DFT results

Compound & System & Functional & Remark & Result \\
\hline
α-cristobalite SiO$_{2}$(101) slab bearing 4.9 single silanols (≡Si-OH) per square nanometer of surface & band of the symmetric Si-C stretch of CH3 bonded to Si (mixed with the symmetric Si-O stretch of O bonded to two Si; motion of the slab's own bonds; one mode per cell) at the reacting site after the step O-H* + SiMe3(NC4H8) → O-SiMe2(NC4H8)* + CH4, 1.6 nm² cell & PBEsol & not checked against measurements; the product may have lower forms; less sure, as it couples to atoms that were held; rough, from few k-points & IR intensity per cell summed over both in-plane directions 4.0 km/mol \\
hydroxylated monoclinic HfO2(001), with 7.6 bridging OH per nm², after adding 7.6 HF per nm² & one impact of a neutral 25 eV Ar atom, incident along the normal, on a line that passes 1.80 Å from H 0.1 Å above the top and 0.96 Å from F 0.9 Å below the top, slab at 0 K, depths below the host's highest atom, negative above it & r2SCAN molecular dynamics & the total energy wasn't well conserved; one trajectory, not a mean & slab kinetic energy at 1.2 fs 0.00 eV; slab kinetic energy at 7.1 fs 0.00 eV; slab kinetic energy at 13 fs 0.01 eV; slab kinetic energy at 19 fs 0.44 eV; slab kinetic energy at 22.8 fs 2.44 eV; slab kinetic energy at 27.1 fs 7.43 eV \\